Computed values

compound, symmetry, system, functional, remark, result
a-Si3N4 slab terminated by NH2 (4.3 nm⁻²) and NH (4.3 nm⁻²), -, "reaction N-H* + SiH3Cl → N-SiH3* + HCl, at a gas pressure of 10 Pa, in a 1.16 nm² simulation cell", transition-state theory on optB88-vdW//r2SCAN+rVV10, not checked against measurements; its edge-sharing tetrahedra may be unusually reactive; one patch of a glass that a learned potential made; the adsorbed by-product has given its proton to another atom; the slab has a lower form, Arrhenius activation energy of desorption of the gaseous product (250 °C) 0.93 eV; log10 of the rate constant of desorption of the gaseous product in s⁻¹ (250 °C) 7.4
"SiH4 adsorbed on W(110), with half a layer of O in threefold hollows (2×1)", -, "coverage 0.88 per nm², intact", r2SCAN+rVV10, "at best metastable, as a reacted form is lower in r2SCAN+rVV10", deformation energy of the surface 0.10 eV; deformation energy of the adsorbate 0.08 eV; interaction energy of the deformed adsorbate and surface -0.58 eV; nonlocal dispersion term of the adsorption energy -0.24 eV; zero-point energy change on adsorption 0.03 eV; highest harmonic wavenumber of the adsorbate 2288 cm-1
O-vacancy defect in low-density a-InGaZnO4 (5.53 g cm⁻³), -, independent structural model 8 with 168 atoms, HSE06 + transition-state theory with r2SCAN prefactors, a learned potential made the glass; not checked against measurements, "activation energy of the defect's diffusivity (charge +2, 100 to 400 °C) 1.20 eV; log10 of the diffusivity's Arrhenius prefactor in cm²/s (charge +2, 100 to 400 °C) -2.6"
"freestanding (111) film of cubic-phase CeO2 (fluorite, space group Fm-3m) with a thickness of 5 cation layers", -, 5 H2O adsorbed on each surface per 51 Å² cell, r2SCAN+rVV10, not checked against measurements, "mean bond length in cation layer 1 (counted from the surface, mean of both faces) 2.334 Å; mean bond length in cation layer 2 (counted from the surface, mean of both faces) 2.349 Å; mean bond length in cation layer 3 (counted from the surface, mean of both faces) 2.350 Å"
titanium disilicide, Fddd, "freestanding 0.64 nm thick membrane with (001) surface orientation, made, a shortest and c longest, 3 atomic planes, 5.1 ordered F adatoms per nm² on the top side, I ∥ [100] at 300 K", PBEsol on rescaled r2SCAN geometries, not checked against measurements; functionals differ widely on its moments, ballistic conductance per width 3.96 G₀/nm; ballistic conductance per cross-sectional area 0.482 ×10¹⁵ S/m²; ratio to the bulk's ballistic conductance per area 0.717; ratio to the bulk's conductivity (at the same constant relaxation time) 0.354; ratio to the clean film's ballistic conductance (along the same crystal direction) 0.774
regular Hf–O bond near the interface between amorphous InGaZnO4 and amorphous HfO2 on top of it, -, "1.5 Å into the amorphous HfO2 from interface 2, total charge 0, reaction: Hf-O + H2 → Hf-H + H-O", RPBE, one path at one site in one model; not checked against measurements, reaction energy (final less initial state) 0.36 eV
gas-phase reaction Re(CF3)(CO)5 → Re(CO)5 + CF3, -, -, a collision-limit estimate on ωB97M(2)//PBE0-D3(BJ), not checked against measurements, log10 of an upper bound on the high-pressure rate constant in s⁻¹ (200 °C) -14.4; log10 of an upper bound on the high-pressure rate constant in s⁻¹ (300 °C) -8.6; log10 of an upper bound on the high-pressure rate constant in s⁻¹ (400 °C) -4.6
second transition state in the aqueous cleavage of the B-N bond of B(OH)2-NHB(NH2)2 (a cluster model of boron nitride) by water, -, "3 further explicit waters, in pure water, associative path; at this point: 3 H transfers", ωB97M-V/SMD//B3LYP-D4, -, B-N Wiberg bond order (bond to the leaving group) 0.73; intrinsic atomic orbital charge on the central B 0.85 e; intrinsic atomic orbital charge on the leaving N -0.86 e
amorphous SiO2 with 4.1 OH per nm², -, "reaction O-[C5H13O2Si]* + Hf(NEtMe)4 → O-Hf(NEtMe)3* + [C5H13O2Si]NEtMe (Hf(NEtMe)4 = tetrakis(ethylmethylamido)hafnium) at a full inhibitor layer of trimethoxy(propyl)silane (bound by Si(nPr)(OMe)3 + H* → SiC5H13O2* + CH4O; 2.8 per nm²), less one molecule per cell,, 1.45 nm² cell", r2SCAN+rVV10, one patch of a glass that a learned potential made; the slab has a lower form, Bader charge of the reacting O atom at the transition state -1.58 e; Bader charge of the reacting Si atom at the transition state 3.14 e; Bader charge of the reacting Hf atom at the transition state 2.48 e; Bader charge of the reacting N atom at the transition state -1.47 e
non-crystalline In–Ga–Zn oxide with [In]:[Ga]:[Zn] = 10:1:1, -, "In atom (bonded to 6 O at 2.09 to 2.42 Å), pristine, quenched model 1", r2SCAN, "such values missed their lab check, which had only other elements; a learned potential made the glass", quadrupole coupling C_Q of ¹¹⁵In 115 MHz; field-gradient asymmetry η 0.60
single gas-phase pair of neutral Br and Zr atoms, -, "lowest-energy electronic solution found, classical scattering integral over the repulsive part of the pair potential, energy as E_CM", scalar-relativistic Hartree-Fock, not checked against measurements, momentum-transfer cross section (at 100 eV) 4.96 Å²; momentum-transfer cross section (at 300 eV) 2.99 Å²; momentum-transfer cross section (at 1000 eV) 1.54 Å²; momentum-transfer cross section (at 3000 eV) 0.817 Å²
gallium mononitride, -, Cu atom occupying a Ga lattice site, r2SCAN with HSE06 band edges, less sure for a partly filled d or f shell; the host's gap may be too narrow; this method missed its lab check, transition level above valence band (+1/0) 0.70 eV; transition level below conduction band (+1/0) 2.52 eV; transition level above valence band (0/-1) 1.50 eV; transition level below conduction band (0/-1) 1.71 eV; transition level above valence band (-1/-2) 2.80 eV; transition level below conduction band (-1/-2) 0.41 eV
gold, Fm-3m, fully relaxed (001)[100] shear deformation, PBEsol, "the same calculation in r2SCAN missed its lab check; so low a stress is rough, and there may be a later peak", ideal shear strength (first peak of the true stress) 1.38 GPa
O vacancy close to the Ge(001)/GeO2 interface, -, "depth 0.8 Å in Ge (interface 2), site coordinated by 2 Ge", HSE06, one site in one model; one charge is only metastable; not converged with the cell's size; this method missed its lab check, transition level above valence band of Ge (0/-1) 0.85 eV; transition level below conduction band of Ge (0/-1) -0.18 eV; transition level above valence band of amorphous GeO2 (0/-1) 4.02 eV; transition level below conduction band of amorphous GeO2 (0/-1) 1.17 eV; transition level above valence band of Ge (-1/-2) 0.95 eV; transition level below conduction band of Ge (-1/-2) -0.29 eV
CO adsorbed on Si-terminated hexagonal MoSi2(10-11), -, -, rev-vdW-DF2, this method missed its lab check, "adsorption energy (negative if bound) -1.39 eV; formation energy (against CH4(g), H2O(g) and H2(g)) 1.36 eV"
non-crystalline In–Ga–Zn oxide with [In]:[Ga]:[Zn] = 1:1:2, -, "Zn atom (bonded to 5 O at 1.93 to 2.27 Å), pristine, quenched model 3", HSE06 on r2SCAN geometries, such values missed their lab check; a learned potential made the glass, quadrupole coupling C_Q of ⁶⁷Zn 15.4 MHz
a free-standing (001) film of 8 cation layers cut from polar orthorhombic (Pca21) HfO2, -, "polar axis c, with 2 × (O replaced by 2 F) on each face per 26 Å² cell, faces named by its polarization as cut", PBEsol on r2SCAN+rVV10 geometries, "not checked against measurements; the film left that phase as it relaxed, and what it became depends on the search; rough, as the bare film leaves this phase", "energy change from the bare film (per O replaced by 2 F, taking up HF and giving off H2O, negative if favorable) -2.320 eV"
niobium monoarsenide, I41md, "freestanding 0.69 nm thick membrane with (100) surface orientation, made, thickness: 4 atomic layers, top-side adsorbate: ordered H at 2.4 atoms/nm², temperature: 300 K, transport direction: [001]", PBEsol on rescaled r2SCAN geometries, not checked against measurements; a slightly lower magnetic state may exist, ballistic conductance per width 2.41 G₀/nm; ballistic conductance per cross-sectional area 0.271 ×10¹⁵ S/m²; ratio to the bulk's ballistic conductance per area 12.2; ratio to the bulk's conductivity (at the same constant relaxation time) 12.0
zincblende SiGe, -, "B in an interstitial position, atomically ordered alloy, global-minimum geometry for each charge state q", HSE06, not checked against measurements, "change in formation energy at a hydrostatic volume change of -1.5% (charge -1, Fermi level at the valence band top) 15 meV; change in formation energy at a hydrostatic volume change of +1.5% (charge -1, Fermi level at the valence band top) -20 meV; change in formation energy at -2% biaxial strain in the (001) plane in the most favourable orientation (charge -1, Fermi level at the valence band top) -170 meV; change in formation energy at +2% biaxial strain in the (001) plane in the most favourable orientation (charge -1, Fermi level at the valence band top) -350 meV; change in formation energy at -1% strain under uniaxial stress along [110] in the most favourable orientation (charge -1, Fermi level at the valence band top) -143 meV; change in formation energy at +1% strain under uniaxial stress along [110] in the most favourable orientation (charge -1, Fermi level at the valence band top) -191 meV"
a free-standing (110) film of 7 cation layers cut from cubic (Fm-3m) ZrO2, -, "bare, held to its symmetry", HSE06 on r2SCAN+rVV10 geometries, this method missed its lab check; keeps its phase only while its symmetry is held; the k-mesh can miss a band edge, "ionisation energy (from the bulk band edge, mean of both faces) 6.24 eV"
"OH-covered Cu2O(100) (5.6 bridging OH per nm²), a model for native Cu oxide", -, "RuO4 adsorbed, simulation cell cross-section 1.43 nm²", HSE06-D3(BJ)//r2SCAN+rVV10, not checked against measurements; an electron probably moves on adsorption; its electronic state is in doubt, molecular adsorption energy (negative if bound) -1.46 eV
amorphous SiN:H network in which H makes up 20% of the atoms (Si44N62H26 cell), -, "reaction Si-H + NH3 → Si-NH2 + H2 of one molecule with one Si-H bond, 3-bond average, typical sites", r2SCAN on r2SCAN+rVV10 geometries, "barely checked against measurements; the glass is a bond-switching model; probably about 0.2 eV too low, to judge by coupled cluster on molecules; at some sites it includes a lasting rearrangement of the glass", transition-state energy (relative to the free gas and the empty glass) 2.13 eV
"freestanding HfO2 membrane with (100) faces and 6 cation layers, derived from the polar oIII polymorph (Pca2_1)", -, "polar axis c, 1×2 cell, bare, doped with 1 Ti for Hf per 51 Å² cell, dopants in the second cation layer", r2SCAN+rVV10, this method missed its lab check; the doped film is only metastable with the dopants in the middle, segregation energy from the film's middle (negative if favorable) -0.129 eV per Ti
dissociative electron capture by gaseous TiFCl3 to give TiFCl2⁻ and atomic chlorine, -, -, PBE0-D3(BJ)//ωB97X-D3(BJ), not checked against measurements, thermochemical threshold energy at 0 K 2.08 eV
porous organosilicate glass (SiCOH) with two methyl groups to three Si (modelled as Si27C18O45H54), -, "one triplet O2 molecule, at one cell's bottleneck, centred 2.96 Å from the nearest atom of the undisturbed glass, closest contact O to H 2.92 Å", transition-state theory on r2SCAN+rVV10, "not checked against measurements; the glass is a bond-switching model; the search can miss sites where the gas takes an electron or reacts; may be far too high, as there is hardly a barrier; a lower path may be missing; the top is approximate, as no saddle converged; uncertain by an order of magnitude or more; a real film may be far more permeable", "log10 of the permeability in mol/(m s Pa) (that cell's, dilute gas, 25 °C) -11.6; log10 of the permeability in mol/(m s Pa) (that cell's, dilute gas, 200 °C) -12.1; log10 of the permeability in mol/(m s Pa) (that cell's, dilute gas, 400 °C) -12.2"
gas-phase dissociative ionization e⁻ + SnH2(tBu) → SnH2 + tBu⁺ + 2 e⁻, -, -, PBE0-D3(BJ)//ωB97X-D3(BJ), not checked against measurements, thermochemical threshold energy at 0 K 8.04 eV
bare Mo(110), -, "Cl atom (in Cl3Mo; bonded to Mo, and to 2 Mo of the surface) of the adsorbed product of the step MoCl4* → MoCl3* + Cl* (earlier: MoCl5 dissociates at its bond to Cl), coverage 0.89 per nm²", RPBE ΔSCF on r2SCAN+rVV10 geometries, "its lab check passed, but had no case like this; the product may have lower forms", "core-level Cl 2p3/2 binding energy (from the Fermi level, calibrated to one measured line) 199.19 eV"
elemental silicon, -, "O in an interstitial position adjacent to Ge on a lattice site, charge 0, atom: O with 2 Si at 1.61 Å, part of the defect", r2SCAN ΔSCF, such values missed their lab check; one k-point can split like atoms by about 0.3 eV, core-level O 1s binding-energy shift (relative to interstitial O at charge 0) 0.02 eV; initial-state part of the O 1s shift (relative to interstitial O at charge 0) 0.03 eV; final-state (screening) part of the O 1s shift (relative to interstitial O at charge 0) -0.01 eV
fifth intermediate in the aqueous cleavage of the Si-O bond of SiF3-OAs(OH)2 (a cluster model of arsenic-doped oxide) by HF2⁻, -, "3 further explicit waters, etchant at 1 mol/L, associative path; at this point: adduct", ωB97M-V/SMD//B3LYP-D4, -, Si-O Wiberg bond order (bond to the leaving group) 0.41; intrinsic atomic orbital charge on the central Si 1.99 e; intrinsic atomic orbital charge on the leaving O -0.77 e
dissociative attachment process e + AsH2(NCO) → H⁻ + AsH(NCO) in the gas phase, -, -, r2SCAN-D4//ωB97X-D3(BJ), not checked against measurements, thermochemical threshold energy at 0 K 2.15 eV
N_S point defect in suspended monolayer 1T-SnS2, -, -, r2SCAN+rVV10 + SOC, the same atoms are lower as another defect; such values missed their lab check, transition level above valence band (+2/+1) -0.11 eV; transition level below conduction band (+2/+1) 2.07 eV; transition level relative to the vacuum level (+2/+1) -7.22 eV; transition level above valence band (+1/0) -0.14 eV; transition level below conduction band (+1/0) 2.09 eV; transition level relative to the vacuum level (+1/0) -7.25 eV
asymmetric 21.8° grain boundary (1 -5 3)/(1 -17 5) (Σ21) in fluorite NiSi2, -, -, PBEsol + Landauer transport, the same calculation in r2SCAN missed its lab check on pure metals' clean boundaries, specific resistance 2.66 fΩ m²; mean electron reflection probability (incident from the (1 -5 3) grain) 61.1 %; mean electron reflection probability (incident from the (1 -17 5) grain) 59.8 %; Landauer conductance per area 0.2272 ×10¹⁵ S/m²